DFT results

With LDA (VWN), we obtain for CaLaRu4P4 [Cmmm, No. 65] an electronic DOS in a window of about ±0.4 eV centered on the Fermi energy of 0.413 states/eV per atom.